First-principles data

formula & symmetry & functional & result & experiment \\
\hline
CaScInCl6 & P-31c & DFT-HSE06 & calculated VBM–CBM gap 3.55 eV & - \\
RhCu & R$\bar{3}$m, no. 166 & DFT-r2SCAN & magnetisation μ$_{0M}$ 0.17 T; P(E$_F$) -32 % & - \\
IrAg$_2$Sn$_8$ & P$\bar{1}$, no. 2 & DFT-r2SCAN & DOS at E$_F$ with SOC 0.40 per eV per atom & - \\
NbV$_3$Ru$_4$ & P4/mmm, no. 123 & DFT-r2SCAN & Nb 4d partial density of states at the Fermi level per eV per Nb atom 0.58; V 3d partial density of states at the Fermi level per eV per V atom 1.22; Ru 4d partial density of states at the Fermi level per eV per Ru atom 0.47 & - \\
V$_5$Mo$_3$ & Cmmm, no. 65 & DFT-r2SCAN & V 3d partial density of states at the Fermi level per eV per V atom 1.17; Mo 4d partial density of states at the Fermi level per eV per Mo atom 0.43 & - \\
ScMgPdGa & F$\bar{4}$3m, no. 216 & DFT-r2SCAN & bare conduction-electron plasma energy E$_p$ 5.79 eV; energy of the lowest plasmon mode 12.78 eV; LSPR quality factor −ε′/ε″ (λ = 633 nm) 0.62; solar absorptance α$_s$ (opaque) 38 %; T$_{lum}$ (film thickness 10 nm) 51 %; mean imaginary dielectric constant ε₂ due to interband transitions at wavelengths of 800 to 2500 nm 31 & - \\
1T-tin diselenide & P$\bar{3}$m1, no. 164 & GW (G0W0 from r2SCAN) & calculated VBM–CBM gap 1.47 eV & band gap = 0.97 eV (CdI2 type, single crystal, 300 K, indirect, forbidden transitions, optical absorption edge) \\
Ho3Tl5 & Cmcm & DFT-r2SCAN & intensity reflection coefficient at 450 nm 57 %; intensity reflection coefficient at 550 nm 59 %; intensity reflection coefficient at 633 nm 62 %; intensity reflection coefficient at 650 nm 63 % & - \\